crystal, symmetry, case, method, remark, result
alpha-quartz silicon dioxide, -, "chromium on the silicon site (CrSi), N↑ − N↓ equivalent to 3 μB at q = -1 and 4 μB at q = -2, higher-lying local minimum at q = -2", DFT-r2SCAN, one charge would lose its carrier to a band, configuration-coordinate difference ΔQ between the q = -1 and q = -2 equilibrium geometries 3.48 amu^½ Å; largest shift in atomic position between the relaxed -1 and -2 charge states 0.37 angstrom
amorphous 2:2:1 indium-gallium-zinc oxide, -, "In atom (bonded to 5 O at 2.04 to 2.19 Å), quenched, defect-free, sample ID 7", HSE06 on r2SCAN geometries, "such values missed their lab check, which had only other elements; a learned potential made the glass; the sign means little, as η is near 1", ¹¹⁵In C_Q -312 MHz
otherwise clean Si₀.₅Ge₀.₅(001)-2×1 with its in-plane lattice constant fixed to that of Si (strain −2.0%), -, "reaction SiH3* → SiH2* + H* (decomposition of an adsorbed fragment; the group's H moves to a surface Si atom that is three or more bonds from its site, and its Si atom bonds to a surface Ge atom that is two bonds from its site) at the two atoms of one dimer (Si-SiH3 and Si-H), A = 2.36 nm² per surface cell", transition-state theory on HSE06-D3(BJ)//r2SCAN+rVV10, "r2SCAN+rVV10 missed its lab check on barriers; a spin crossing wasn't calculated; a state with two lone dangling bonds may have a lower, spin-polarized form; a structure isn't fully relaxed; one random arrangement of the alloy; the reference surface relaxed to a lower form", "decadic logarithm of the kinetic constant for passing over the barrier, k in s⁻¹, at 400 °C 4.7; decadic logarithm of the kinetic constant for passing over the barrier, k in s⁻¹, at 600 °C 6.5; decadic logarithm of the kinetic constant for passing over the barrier, k in s⁻¹, at 800 °C 7.7; decadic logarithm of the kinetic constant for passing over the barrier, k in s⁻¹, at 1000 °C 8.4"
tetragonal LaIrGe, No. 109, r2SCAN-optimized geometry, DFT-r2SCAN, -, Sharvin conductance per unit area through the (001) plane 0.168 ×10¹⁵ S/m²; Sharvin conductance per unit area through the (100) plane 0.217 ×10¹⁵ S/m²; Sharvin conductance per unit area through the (110) plane 0.216 ×10¹⁵ S/m²; Sharvin conductance per unit area through the (101) plane 0.221 ×10¹⁵ S/m²; Sharvin conductance per unit area through the (111) plane 0.218 ×10¹⁵ S/m²
tetragonal (P42/nmc) Hf₀.₇₅Zr₀.₂₅O₂:Sr with Sr at a cation-site fraction of 6.25% and compensating V_O at an O-site fraction of 3.12%, -, "fully relaxed, single Hf₂₃Zr₇Sr₂O₆₂ SQS", DFT-HSE06, "not checked against measurements; the tetragonal cell is distorted, and is tetragonal only on average", calculated electronic band gap (counting any defect levels) 5.7 eV
the third intermediate in the aqueous cleavage of the Si-O bond of SiF3-OB(OH)2 (a cluster model of borosilicate glass) by water, -, "3 further explicit waters, in pure water, associative path; at this point: adduct", ωB97M-V/SMD//B3LYP-D4, -, Wiberg bond index (WBI) for the Si-O bond to the departing group 0.32; IAO charge on the central Si atom 2.04 e; partial charge on the leaving oxygen from intrinsic atomic orbital analysis -0.71 e
"antipolar orthorhombic ZrO₂ (space group Pbca) in which lanthanum and titanium substitute for 12.5% and 6.25% of the cations, respectively, and 3.12% of the oxygen sites are left empty to compensate", -, "fully relaxed, single Zr₂₆La₄Ti₂O₆₂ SQS", DFT-PBEsol, not checked against measurements, smallest of the three pseudocubic lattice parameters 5.087 angstrom; intermediate axis length of the pseudocubic unit cell 5.155 angstrom; largest of the three pseudocubic cell lengths 5.276 angstrom
gaseous SnHCl, -, name: chlorohydridotin, ωB97M-V//ωB97X-D3(BJ), -, cation relaxation energy (E_rearranged − E_neutral geometry) -0.73 eV; energy change on structural relaxation of the anion after vertical electron attachment -0.13 eV
gaseous AlBr3⁻, -, "doublet, anion of: aluminium tribromide", ωB97X-D3(BJ), -, stockholder (Hirshfeld) charge on Al 0.07 e; charge on each bromine atom by Hirshfeld partitioning -0.36 e; Al Hirshfeld spin population 0.72; unpaired spin population on each bromine from Hirshfeld analysis 0.09
one Pt atom on free-standing monolayer 1H-MoS2 with Re in place of one Mo, -, -, HSE06+rVV10 on r2SCAN+rVV10 geometries, not checked against measurements; the top is a crossing of two electronic states, penetration barrier through the sheet from the landing site 3.19 eV
anatase TiO2 with 2 La for Ti and 2 F for O in 8 formula units, -, "lowest arrangement found, stress-free", HSE06 on r2SCAN+rVV10 geometries, the same calculation in r2SCAN+rVV10 missed its lab check; the rutile cell is partly reconstructed; the anatase cell is partly reconstructed; these methods wrongly put other TiO2 phases below rutile, relative phase energy E − E(rutile) -170.3 meV per formula unit
gas-phase dissociation VMe3 → VMe2 + CH3, -, -, PBE0-D3(BJ)//ωB97X-D3(BJ), not checked against measurements, "bond strength (BDE, 0 K) 2.24 eV"
gas-phase dissociative ionization e⁻ + GeMe3F → GeMe3 + F⁺ + 2 e⁻, -, -, ωB97M-V//ωB97X-D3(BJ), not checked against measurements, thermodynamic threshold energy at 0 K 23.19 eV
silicon, -, "zinc in an interstitial position (Znᵢ), charge +1, spin 1/2, about Td symmetry, nucleus: Si with 4 Si at 2.35 to 2.36 Å, 4.72 Å from the atom with the most spin, mean of 4 alike", PBEsol on HSE06 geometries, probably depends on the cell's size, spin density integrated over the atom's Voronoi cell 0.003 electrons
bulk In2O3, Ia-3, etch reaction 1/2 In2O3(s) + 3 HCl(g) + 2 CH3CN(g) → InCl3(CH3CN)2(g) + 1.5 H2O(g), ωB97M-V//r2SCAN+rVV10, only r2SCAN+rVV10 has a lab check's verdict, overall ΔE per removed atom -1.58 eV
the reaction MoO(NH2)Cl* → MoOCl* + NH2* on Mo/N-terminated β-Mo2N(001), -, -, rev-vdW-DF2, this method missed its lab check, activation energy from the adsorbed reactant 0.65 eV